| Formula | Space group | Method | Transverse speed of sound in a polycrystal [km/s] | Elastic Debye temperature [K] |
|---|---|---|---|---|
| Cd6MgZnS8 | Pm | PET-OMat-S (machine-learned potential) | 2.112 | 241.6 |
| Sc5PBi3As | Imm2 | PET-OMat-S (machine-learned potential) | 2.272 | 260.6 |
| Ti3RhCo4Ir4 | P2/m | PBEsol | 3.220 | 457.4 |
| Cu2In2SiGeSe8 | C2 | PET-OMAD-S (machine-learned potential) | 1.883 | 214.5 |
| Ca4CoNiO6 | C2/m | CHGNet 0.3.0 (machine-learned potential) | 3.123 | 444.8 |
| La4PtSeTeS | Imma | PET-MAD-S 1.6 (machine-learned potential) | 2.032 | 219.6 |
| Ti2Ir5Rh | I4/mmm | PET-MAD-S 1.6 (machine-learned potential) | 3.195 | 434.0 |
| CaO3 | Aea2 | PBEsol | 2.955 | 432.4 |